* NaYBi6 (space group P4/mmm), +0.75% uniaxial strain along [001]: GGA-PBEsol average strain perpendicular to the loading direction -0.335 %